Computed values

cristobalite-type BPO$_{4}$ in #82 by GW (G0W0 from PBE) -> calculated E$_{gap}$ 10.33 eV
ordered Sn$_{0.2}$Si$_{0.3}$Ge$_{0.5}$ in #44, biaxially strained by +2% in the (001) plane by PBE -> strain energy per atom 6.483 meV atom⁻¹, mean in-plane normal stress in the tension-positive convention 2.099 GPa